DFT results

Task: estimate the MS-B86bl result for Nb2As (I4/mmm, no. 139).
Answer: ΔE_f -0.5 eV per atom

Task: estimate the PET-OMAD-S (machine-learned potential) result for YSc5N6 (Pmmm, no. 47).
Answer: ΔE_f -2.0 eV per atom